compound	space group	system	method	remark	result
bixbyite In2O3	Ia-3	Te on O's site, charge +1, spin 1/2, about C1 symmetry, nucleus: In with 5 O at 2.08 to 2.28 Å and 1 Te at 3.06 Å, 3.06 Å from the atom with the most spin	HSE06	this charge is never the stable one; the isotropic part lacks core polarization	¹¹⁵In isotropic hyperfine constant 557 MHz; ¹¹⁵In dipolar hyperfine coupling T (A∥ = A_iso + 2T) 25.3 MHz
a-InGaZnO (In:Ga:Zn = 1:3:2)	-	O atom (neighbours Ga at 1.84 Å (which has 4 O), Ga at 1.90 Å (5 O), In at 2.11 Å (5 O); 2.9 Å from the defect) at an O vacancy (charge +2; the missing O was bonded to 2 Ga and 1 Zn; nearest metals Ga at 1.9 Å, Zn at 2.6 Å, Ga at 2.6 Å, Ga at 3.3 Å and Zn at 3.4 Å), spectral broadening 1 eV, measured ZnO peak used as the energy calibration standard	LAK with a full core hole on r2SCAN geometries	such values missed their lab check; a learned potential made the glass	onset energy of the oxygen K-edge NEXAFS spectrum at the 0.25 Mb level 532.13 eV; centroid energy of the O K-edge absorption spectrum between 528 and 548 eV 538.60 eV; X-ray absorption peak energy Ep (O K edge, 1st of 5 peaks) 534.0 eV; energy of the 2nd of 5 maxima in the oxygen K-edge X-ray absorption spectrum 536.5 eV; E_peak (O K-edge absorption, peak 3 of 5) 539.8 eV; location of the 4th of 5 maxima in the O K-edge absorption cross-section 542.4 eV
monoclinic HfO2	P21/c	Si on Hf's site next to Ti on Hf's site, in its lowest form at each charge	HSE06	not checked against measurements	lowest principal elastic dipole moment at charge 0 (positive sign: defect expands the lattice) -22.9 eV; intermediate eigenvalue of the elastic dipole tensor in charge state 0 (positive for lattice expansion) -3.6 eV; highest principal component of the elastic dipole tensor, P_max (charge state 0, positive for expansion of the host) 0.3 eV
shorted MIM capacitor with a wurtzite Al₀.₆₇Sc₀.₃₃N(0001) dielectric and Pt(111) electrodes	-	8-cation-plane film, zigzag-chain ordered alloy, fcc Pt electrodes strained in-plane to match the film, sharp interfaces, single domain, Ru monolayer in place of the interfacial Pt plane of the top electrode, P directed away from the top interface	PBEsol on r2SCAN+rVV10 geometries	not checked against measurements; an electrode reconstructed	out-of-plane electric field Ez inside the film (negative if antiparallel to P) 3.4 MV/cm
zinc selenide	-	iridium-for-zinc substitution	r2SCAN with HSE06 band edges	spin-orbit coupling matters here, and is left out; less sure for a partly filled d or f shell; the host's gap may be too narrow	double donor level (+1/+2) above Ev 0.33 eV; double donor level (+1/+2) below Ec 2.09 eV; donor level (0/+1) above Ev 0.80 eV; donor level (0/+1) below Ec 1.62 eV; acceptor level (-1/0) above Ev 2.09 eV; acceptor level (-1/0) below Ec 0.33 eV
tetragonal Al₃Hf	I4/mmm	stoichiometric, D0_22 structure	PBEsol + transition-state theory with r2SCAN vibrations	the same calculation in r2SCAN missed its lab check on diffusion in compounds; a lower path may exist	diffusion activation energy Q of Hf in the c direction at 300 °C (net atomic transport, not tracer) 4.65 eV; log10 D_Hf (cm²/s) at 100 °C, ∥ c, net transport, not tracer -63.3; log10 D_Hf (cm²/s) at 300 °C, ∥ c, net transport, not tracer -41.4; log10 D_Hf (cm²/s) at 400 °C, ∥ c, net transport, not tracer -35.3
a-Ga-Zn-O (cation ratio Ga:Zn = 1:2)	-	O atom (bonded to 4 Zn; 2.90 Å from the defect) at an O vacancy holding two H (charge 0; as two H on metals; the missing O was bonded to 1 Ga and 3 Zn; nearest metals Zn at 2.0 Å, Ga at 2.2 Å, Zn at 2.3 Å, Zn at 2.3 Å and Ga at 3.3 Å)	LAK on r2SCAN geometries	such values missed their lab check; a learned potential made the glass	oxygen-17 quadrupolar coupling C_Q 2.30 MHz
gaseous Si(OEt)2	-	name: diethoxosilicon	G0W0@ωB97X-D3(BJ)//ωB97X-D3(BJ)	-	negative of the energy of occupied level 1 relative to vacuum, counted from the highest, degenerate levels grouped 9.2 eV; negative of the energy of occupied level 2 relative to vacuum, counted from the highest, degenerate levels grouped 10.8 eV; negative of the energy of occupied level 3 relative to vacuum, counted from the highest, degenerate levels grouped 11.5 eV; negative of the energy of occupied level 4 relative to vacuum, counted from the highest, degenerate levels grouped 12.1 eV; negative of the energy of occupied level 5 relative to vacuum, counted from the highest, degenerate levels grouped 13.4 eV; negative of the energy of occupied level 6 relative to vacuum, counted from the highest, degenerate levels grouped 13.7 eV
added sulfur atom in amorphous WN	-	in one cell, at the highest saddle of the easiest endless path, with nearby atoms N 2.31, W 2.33, W 2.36, N 2.39, W 2.42, N 2.57, N 2.59, W 2.64, W 2.84 Å away, without zero-point energy	r2SCAN	not checked against measurements; an unconverged hop may be higher; for H in metallic glasses such barriers are mostly above the measured ones; a learned potential made the glass	per-atom permeation barrier with respect to gaseous triplet S₂ 3.65 eV; energy barrier to diffusion E_diff 4.71 eV
inward transport of fluorine atoms at the (100)-oriented copper surface	-	1.7 F nm⁻², incorporation from the most stable surface site into the most stable subsurface site (2.15–4.3 Å deep)	r2SCAN+rVV10 + harmonic transition-state theory on rescaled rev-vdW-DF2 geometries and vibrations	not checked against measurements; has an imaginary mode, so a lower structure may lie near; a lower route may have been missed; the saddle leads to a state with a displaced host atom	decadic logarithm of the 200 °C rate coefficient in s⁻¹ -23.4; decadic logarithm of the 300 °C rate coefficient in s⁻¹ -17.2; decadic logarithm of the 400 °C rate coefficient in s⁻¹ -12.8
α-Al2O3	R-3c	Ca on Al's site next to a vacancy of O, charge +2, spin 1/2, about C1 symmetry, nucleus: Al with 6 O at 1.83 to 1.97 Å, 1.89 Å from the atom with the most spin	DD-PBE0 on HSE06 geometries	the isotropic part lacks core polarization	isotropic component of the aluminum-27 hyperfine interaction -22.8 MHz; ²⁷Al dipolar hyperfine coupling b (A∥ = a_iso + 2b) 1.14 MHz
Bi_3 on single-layer WS₂	-	lowest total energy among the structures sampled, no cluster-surface reaction	PBEsol	the same calculation in r2SCAN+rVV10 missed its lab check	per-atom dissociation energy of the supported cluster into isolated adatoms 1.75 eV; E_detach (one atom to an isolated adatom) 2.47 eV; per-atom atomisation energy of the adsorbed cluster into gas-phase atoms, leaving the clean slab 1.98 eV
InAs (F-43m) with Y on 1.56% of the In sites (2.8×10²⁰ cm⁻³)	-	periodic array of neutral dopants, at the undoped r2SCAN+rVV10 lattice, no spin-orbit coupling	TASK on r2SCAN geometries	not checked against measurements	conduction band velocity normalized to the undoped band's at the level one electron per dopant would reach (corrected for the dopant array's band folding) 0.99; fraction of spectral weight remaining in the unfolded conduction band at the one-electron-per-dopant filling level 96 %; Y-projected weight of the conduction band at the EF expected for one electron per dopant 0.5 %; CB weight on replaced host atom (undoped, at EF for n = N_dopant) 0.9 %
O vacancy whose neighbors include 2 N in place of 2 O, near the interface of a-SiO₂ on a-InGaZnO₄	-	0.3 Å from interface 1 on the amorphous SiO₂ side	HSE06	one site in one model; involves a charge at which two N have bonded as N2 or its anion; the defect moves or rebonds away from this site	net spin magnetic moment in charge state +4 0.00 Bohr magnetons
silicon	-	platinum–arsenic complex (Pt_Si–As_Si), total spin moment of 1 μB in the 0 charge state and 2 μB in the -1 charge state	HSE06	the spin is unsure; such energies were too low in their lab check	vertical electron photoionization energy of the defect in charge state -1 0.26 eV; photon energy of vertical emission on hole capture at charge -1, if radiative 0.88 eV; vertical photoionization energy for hole emission from charge state 0 1.13 eV
hexagonal lanthanum oxide	P-3m1	tin-for-lanthanum substitution, total magnetization (μB): 0 for q = +1, 1 for q = 0, metastable minimum for q = 0	DD-r2SCAN	one charge is never the lowest (negative U); the host also self-traps holes; such values missed their lab check	photon energy of vertical emission on hole capture at charge 0, if radiative 1.69 eV
pre-reaction complex for the gas-phase abstraction reaction In(CH₃)₃ + Br → In(CH₂)(CH₃)₂ + HBr	-	spin multiplicity 2	ωB97M-V//ωB97X-D3(BJ)	not checked against measurements	ΔH_298 with respect to the isolated reactants -121.6 kJ/mol
surface reaction SiCl₃N(C(CH₃)(NCH₃))(CH₃)(ads) → Me-amd(ads) + SiCl₃(ads) on CoSi₂(110) (Co/Si termination)	-	Me-amd: N,N'-dimethylacetamidinate	rev-vdW-DF2	the saddle is mainly another motion than the bond's breaking	length of the breaking N-Si bond in the transition state 1.85 Å; ν‡ (magnitude of the imaginary frequency, fixed slab) 127 1/cm; net adsorbate charge at the transition state from Bader analysis -0.94 e; ZPE correction to Ea,fwd -0.05 eV
cubic yttrium oxide	-	zirconium–aluminum complex (Zr_Y–Al_Y), charge 0, spin 1/2, on the Y site with 6 O at a mean 2.28 Å and the Y site with 6 O at a mean 2.28 Å, about C1 symmetry, nucleus: Y with 6 O at 2.24 to 2.42 Å, with the most spin	r2SCAN on HSE06 geometries	-	Voronoi spin population of the atom 0.194 electrons
β-Si3N4(0001) with 6.0 OH and 6.0 NH per nm²	-	intact adsorbed MgCp2, coverage 0.67 per nm²	r2SCAN on r2SCAN+rVV10 geometries	the surface is metastable, as it has a lower form	change in vacuum level on adsorption (after minus before) -0.01 eV
cubic aluminum	Fm-3m	random distribution of Ta on the Al sublattice, N_defects/N_sites = 12.0/100	r2SCAN on PBEsol geometries	-	N(EF) 0.42 states/(eV atom)
Br solute atom at the Σ9 (114) symmetric tilt grain boundary about the [1-10] axis in body-centred cubic Mo	-	preferred segregation site, areal solute density 1/0.84 nm⁻²	r2SCAN	-	distance from the Br solute to the nearest Mo atom 2.58 Å; net atomic charge of the Br solute (Bader) -0.60 e; Br solute Voronoi volume 19.8 Å³
a-Ga-Zn-O (cation ratio Ga:Zn = 1:5)	-	O atom (bonded to 4 Zn; 3.55 Å from the defect) at an O vacancy (charge 0; the missing O was bonded to 2 Ga and 1 Zn; nearest metals Ga at 1.6 Å, Ga at 1.8 Å, Zn at 2.5 Å, Zn at 3.0 Å and Zn at 3.4 Å)	HSE06 on r2SCAN geometries	such values missed their lab check; a learned potential made the glass	oxygen-17 quadrupolar coupling C_Q -1.64 MHz
hydroxylated α-cristobalite SiO₂(101) (4.9 OH/nm², single silanols)	-	etch step (*NH)SiF(CH3)2 + H2O(g) → *NH2 + SiF(CH3)2(OH)(g) (H2O breaking the last Si-N back bond), 1.63 nm² surface cell	HSE06-D3(BJ)//r2SCAN+rVV10 with a CCSD(T) cluster correction	r2SCAN+rVV10 missed its lab check on barriers	energy barrier from the adsorbed reactants to the transition state 1.35 eV; barrier height relative to the separated reactants 0.84 eV; reverse barrier from the adsorbed products 1.46 eV